FeCo2Rh in Pmm2, orthorhombic / PET-OMat-S (machine-learned potential) (remark: not the ground state) / bulk modulus: 153 GPa
ZnSc2SnO6 in R3, rhombohedral / DD-r2SCANH / calculated smallest direct gap: 5.686 eV / median energy of the optical transitions: 10.72 eV
Ge10SiC in Cm, monoclinic / LDA / density of states within about 0.4 eV of the Fermi level: 0.096 states/eV per atom
In3Ga2As2Sb3 in C2, monoclinic / PET-MAD-S 1.6 (machine-learned potential) / shear modulus (Hill average): 25.91 GPa / Young's modulus (Hill average): 66.14 GPa / Poisson's ratio (Hill average): 0.276 / Vickers hardness (empirical estimate): 3.912 GPa / longitudinal speed of sound in a polycrystal: 3.879 km/s / transverse speed of sound in a polycrystal: 2.156 km/s
Sc9Al3N2 in P-3m1, trigonal, +3% biaxial strain parallel to (0001) / PBEsol / density of states within about 0.4 eV of the Fermi level: 0.792 states/eV per atom / energy relative to the unstrained cell: 20.54 meV/atom / mean in-plane stress, positive in tension: 5.803 GPa
TiCo6Pt5 in Cmmm, orthorhombic / r2SCAN (remark: doubtful) / volume: 13 Å³ per atom
Mn2NiGa3 in P4/mmm, tetragonal / vdW-DF-cx / calculated band gap: 0.0 eV
Sc4Sb2PS in P4/mmm / PET-OMAD-S (machine-learned potential) (remark: without LO-TO splitting) / highest zone-center phonon: 294 cm⁻¹
C12H4F4Cl2O2 in P-1, triclinic / HSE06+D3(BJ) (remark: doubtful: it includes the strain energy of another functional's geometry) / formation energy: -0.4 eV per atom
MoSnTe4 in Cmc21, orthorhombic / rev-vdW-DF2 / calculated band gap: 0.0 eV
SrMg2Ag2 in I4/mmm, tetragonal / HISS / calculated band gap: 0.0 eV
Cd2SnS3 in P-3m1, trigonal / PBEsol / lattice constant a: 3.915 Å / lattice constant c: 9.514 Å / density: 5.781 g/cm³ / mean distance to the nearest neighbour: 2.742 Å
LaAu2AgGa2 in P-3m1, trigonal / TM / calculated band gap: 0.0 eV
Nb2MoRu in P4/mmm, tetragonal / SCAN+rVV10 / volume: 16 Å³ per atom
Fe2Co5Ni in I4/mmm, tetragonal, [001] axis strained by -3%, remaining dimensions unchanged / LDA / magnetic moment: 1.4 μB per atom
Hf4CdC3 in P63/mmc / r2SCAN / density of states within about 0.4 eV of the Fermi level: 0.248 states/eV per atom
RbPrSe2 in R-3m, rhombohedral, +2.4% biaxial strain parallel to (10-10) / MS1 / largest spin moment on one atom: 1.935 μB
Mn4CrSi3 in I4/mcm, tetragonal / SevenNet-0 (machine-learned potential) (remark: without LO-TO splitting) / highest zone-center phonon: 556 cm⁻¹
PdCu6Ge in P-6m2, hexagonal / PBEsol / density of states within about 0.2 eV of the Fermi level: 0.294 states/eV per atom
CaCu2SiSe3Te in Ama2, orthorhombic / PET-MAD-S 1.6 (machine-learned potential) / shear modulus (Hill average): 16.37 GPa / Young's modulus (Hill average): 44.27 GPa / highest zone-centre vibration of the computed cell: 409.7 cm⁻¹ / energy relative to the Cm order with 54% unlike pairs: 9.522 meV/atom / Poisson's ratio (Hill average): 0.352 / longitudinal speed of sound in a polycrystal: 3.873 km/s
SrAg2SnS4 in I222, orthorhombic / HSE06 / calculated smallest direct gap: 2.026 eV
C4H5IN2O in P-1, -1.5% biaxial strain in the (010) plane / N12 / hole mass (harmonic mean over directions): 3.140 m_e
Ca2AlGaN2 in Ima2 / PBEsol / volume: 16 Å³ per atom
Cu2InBTe4 in I-4, tetragonal / r2SCAN (remark: doubtful) / electron effective mass: 0.40 electron masses